Computed values

orthorhombic AgLaCaSe$_{2}$S (Cmcm, orthorhombic) by r2SCAN+rVV10 -> mean Bader basin volume (Ag) 20.1 Å³, mean Bader basin volume (Ca) 14.8 Å³, mean Bader basin volume (La) 20.9 Å³, mean Bader basin volume (Se) 33.0 Å³, mean Bader basin volume (S) 27.2 Å³
Fe2TiO5 (P1) by r2SCAN+U -> mean Bader basin volume (Fe) 8.0 Å³, mean Bader basin volume (Ti) 7.0 Å³, mean Bader basin volume (O) 13.7 Å³
Rb2KGaAs2 (Ibam) by r2SCAN+rVV10 -> mean Bader basin volume (Rb) 32.5 Å³, mean Bader basin volume (K) 22.1 Å³, mean Bader basin volume (Ga) 17.0 Å³, mean Bader basin volume (As) 44.3 Å³
monoclinic ZrCe$_{2}$Na$_{3}$Se$_{6}$ (C2/m, monoclinic) by r2SCAN+rVV10 -> mean Bader basin volume (Na) 9.6 Å³, mean Bader basin volume (Ce) 21.1 Å³, mean Bader basin volume (Zr) 15.4 Å³, mean Bader basin volume (Se) 37.3 Å³